First-principles data

DFT-HSE06 predicts that Ge on Al's site next to Hf on Al's site in wurtzite AlN (space group P63mc) (charge +1, spin 1/2, about C1 symmetry, nucleus: Al with 4 N at 1.88 to 1.89 Å, 3.16 Å from the atom with the most spin) (remark: this charge is never the stable one; the isotropic part lacks core polarization) has an isotropic ²⁷Al hyperfine coupling a of 28.5 MHz and an axial ²⁷Al hyperfine coupling b (A∥ = a + 2b) of 1.96 MHz.